{"compound": "CdHgSe2", "space_group": "P3m1", "method": "DFT (PBEsol)", "lattice constant a [Å]": 4.329, "c [Å]": 7.062, "crystallographic density D_x [g/cm^3]": 6.823, "mean nearest-neighbour distance [Å]": 2.647, "closest interatomic contact involving mercury [Å]": 2.655}